Computed values

With revPBE, we obtain for PdPt5 intermetallic (space group No. 187) (remark: doubtful: it includes the strain energy of another functional's geometry) a ΔHf of 0.0 eV/atom.
Calculations on MgZn3O4 (space group P3m1) with LAK (remark: doubtful: it includes the strain energy of another functional's geometry) yield a ΔHf of -2.1 eV/atom.